Calculated properties

According to r²SCAN, Mg2Ti4O9 (space group P-3c1) (remark: the magnetic order is undecided) has a maximum on-site magnetic moment of 0.36 μ_B, a magnetisation μ0M of 0.15 T, a magnitude of the spin polarisation of the Fermi-level density of states of 99 % and a ferromagnetic stabilization energy relative to the lowest competing magnetic order of 0.0 meV per magnetic atom. According to r²SCAN, ZnAl2 (space group P-3m1) has a cell volume per atom of 15.5 Å³/atom.